DFT results

adsorbate-free Ru (0001) facet, C atom (bonded to 3 H and Al, and to Ru of the surface; one of 2 alike) of intact adsorbed AlMe2(OiPr), adsorbed at a surface density of 0.99 × 10¹⁴ per cm² / r²SCAN on r²SCAN+rVV10 geometries (remark: at best metastable, as a reacted form is lower) / initial-state Bader charge of C (no core hole): -0.75 e / QTAIM charge of C in the presence of the core hole, including the hole's charge: -1.39 e / Bader electron gain ΔN of the adsorbate in response to core ionization (overestimates the transferred charge): 0.53
a-SiO2 functionalized with OH at 4.1 groups/nm², C atom (in C4H10O2Si; bonded to 3 H and C; one of 2 alike) of the adsorbed product of the step O-H* + O-Si(OEt)3* → (O)2Si(OEt)2* + EtOH (earlier: Si(OEt)4 binds at O-H and loses OEt as EtOH), adsorbed at a surface density of 0.69 × 10¹⁴ per cm² / r²SCAN on r²SCAN+rVV10 geometries (remark: one small patch, and a learned potential made the glass; the surface is metastable, as it has a lower form; the product may have lower forms) / initial-state Bader charge of C (no core hole): 0.04 e / QTAIM charge of C in the presence of the core hole, including the hole's charge: -1.13 e / Bader electron gain ΔN of the adsorbate in response to core ionization (overestimates the transferred charge): 0.05
Mo(110)-(2×1) with 0.5 ML of O in threefold hollow sites, C atom (bonded to H and 2 C; one of 2 alike) of intact adsorbed thiophene, adsorbed at a surface density of 0.89 × 10¹⁴ per cm² / r²SCAN on r²SCAN+rVV10 geometries / initial-state Bader charge of C (no core hole): 0.00 e / QTAIM charge of C in the presence of the core hole, including the hole's charge: -1.22 e / Bader electron gain ΔN of the adsorbate in response to core ionization (overestimates the transferred charge): 0.58
hydroxylated α-Al2O3(0001) (15.3 bridging OH/nm²), C atom (in C9H17N2Zr; bonded to H, 2 C and Zr; one of 5 alike) of the adsorbed product of the step O-H* + ZrCp(NMe2)3 → O-Zr(C5H5)(NMe2)2* + HNMe2, adsorbed at a surface density of 0.73 × 10¹⁴ per cm² / r²SCAN on r²SCAN+rVV10 geometries (remark: the product may have lower forms) / initial-state Bader charge of C (no core hole): -0.13 e / QTAIM charge of C in the presence of the core hole, including the hole's charge: -1.29 e / Bader electron gain ΔN of the adsorbate in response to core ionization (overestimates the transferred charge): 0.14 / range of initial-state C 1s core-level shifts among like atoms (max − min): 0.12 eV
bare Si(100), with buckled dimers (p(2×2)), C atom (in C5H7O; bonded to H and 2 C) of reacted acetylacetone (enol) (split into C5H7O (on Si) and OH (on Si)), coverage 0.85 per nm² / r²SCAN on r²SCAN+rVV10 geometries (remark: other products may be lower; less sure, as electrons probably drifted into a level that the hole pulls down) / QTAIM charge of C in the presence of the core hole, including the hole's charge: -1.22 e / Bader electron gain ΔN of the adsorbate in response to core ionization (overestimates the transferred charge): 0.59
monoclinic HfO2(-111) hydroxylated to 2.3 bridged and 2.3 terminal OH groups/nm², C atom (bonded to 3 H and C) of intact adsorbed Si(nPr)(OMe)3, adsorbed at a surface density of 0.76 × 10¹⁴ per cm² / r²SCAN on r²SCAN+rVV10 geometries / initial-state Bader charge of C (no core hole): -0.02 e / QTAIM charge of C in the presence of the core hole, including the hole's charge: -1.09 e / Bader electron gain ΔN of the adsorbate in response to core ionization (overestimates the transferred charge): 0.09
pristine TiN(100), C atom (bonded to 2 H and 2 C; one of 4 alike) of intact adsorbed HexSH, adsorbed at a surface density of 0.86 × 10¹⁴ per cm² / r²SCAN on r²SCAN+rVV10 geometries (remark: the hole is probably overscreened in this small cell) / QTAIM charge of C in the presence of the core hole, including the hole's charge: -1.08 e / Bader electron gain ΔN of the adsorbate in response to core ionization (overestimates the transferred charge): 0.55
bare W(110), C atom (bonded to 3 H and C) of intact adsorbed EtSH, coverage 0.88 per nm² / r²SCAN on r²SCAN+rVV10 geometries (remark: at best metastable, as a reacted form is lower; a charge-transfer final state, so the main line may lie higher) / QTAIM charge of C in the presence of the core hole, including the hole's charge: -1.11 e / Bader electron gain ΔN of the adsorbate in response to core ionization (overestimates the transferred charge): 0.48
β-Si3N4(0001) surface with 6.0 NH2 and 6.0 NH groups per nm², C atom (in C12H30HfN3; bonded to 3 H and C; one of 6 alike) of the adsorbed product of the step N-H* + Hf(NEt2)4 → N-Hf(NEt2)3* + HNEt2, adsorbed at a surface density of 0.67 × 10¹⁴ per cm² / r²SCAN on r²SCAN+rVV10 geometries (remark: the product may have lower forms) / initial-state Bader charge of C (no core hole): -0.02 e / QTAIM charge of C in the presence of the core hole, including the hole's charge: -1.10 e / Bader electron gain ΔN of the adsorbate in response to core ionization (overestimates the transferred charge): 0.12 / range of initial-state C 1s core-level shifts among like atoms (max − min): 0.31 eV
Ir(111) with one fcc-bound O atom per four top-layer Ir atoms (2×2 periodicity), C atom (in CH3Cl2Si; bonded to 3 H and Si) of reacted SiMeCl3 (split into CH3Cl2Si (on Ir and O) and Cl (on Ir)), adsorbed at a surface density of 0.98 × 10¹⁴ per cm² / r²SCAN on r²SCAN+rVV10 geometries (remark: other products may be lower) / initial-state Bader charge of C (no core hole): -0.80 e / QTAIM charge of C in the presence of the core hole, including the hole's charge: -1.42 e / Bader electron gain ΔN of the adsorbate in response to core ionization (overestimates the transferred charge): 0.37